formula; system; functional; lowest Wiberg bond order from Bi to the ligand's carbonyl O; highest Wiberg bond order from Bi to the ligand's carbonyl O; Wiberg bond order from Bi to hydroxide; lowest Wiberg bond order from Bi to water; highest Wiberg bond order from Bi to water
[Bi(C₅H₇O₂)(OH)(H₂O)₂]⁺ in aqueous solution; "roughly square pyramidal, singlet, ligand bound by 2 carbonyl O; ligand, in any protonation state: acetylacetonate"; ωB97M-V/SMD//B3LYP-D4 with no outer waters; 0.40; 0.42; 0.71; 0.19; 0.20